Calculated properties

- PtTa₂S₄Se₂, Cl substitutional on Se in a sheet, 1/10 substitution: DFT-LDA electronic density of states near the Fermi level (within about 0.4 eV) 0.150 states/eV per atom
- LaNiGeN (space group P4/nmm): r²SCAN theoretical band gap 0.00 eV
- RhPt2B (space group Pmmn), (100) surface, 8.3 Å film: HSE12s (remark: doubtful: the cells may differ in a second way, such as a distortion that only some of them made, so their differences needn't come from the stated change) work function Φ 5.27 eV
- CoAl₇ (space group P2/m): WC electronic density of states near the Fermi level (within about 0.4 eV) 0.465 states/eV per atom